DFT results

Within r2SCAN meta-GGA, P at the N position adjacent to interstitial F in GaN (charge -1, Cs symmetry, local vibrational mode: the 4th highest of 9, mostly of atoms other than the defect's F, in a phonon gap) (remark: its lab check passed, but had no case like this; the structure may be metastable in r2SCAN) is found to have a ν<sub>harm</sub>(¹⁵N) − ν<sub>harm</sub>(¹⁴N) for substitution of one N at a distance of 2.40 Å from the defect F of -12.2 cm-1.

An O self-interstitial adjacent to an O self-interstitial in A-type La<sub>2</sub>O<sub>3</sub> (charge -2, at a 6-fold site of O, C1 symmetry, local vibrational mode: the highest of 6, mainly a stretch of O-O) was studied in r2SCAN meta-GGA (remark: its lab check passed, but had no case like this), where its harmonic wavenumber shift Δν̃ of the doubly ¹⁸O-labeled defect relative to the ¹⁶O/¹⁶O defect equals -25.5 cm-1 and its harmonic ¹⁶O → ¹⁸O isotope shift for an O atom 1.46 Å from the defect O atom equals -26.4 cm-1.